According to PBE+D3, rock-salt BaO (Fm-3m) has a zone-center transverse-optic mode frequency ω$_{TO}$ of 87.7 1/cm. In the lab, it shows a zone-centre TO phonon of 146 cm⁻¹.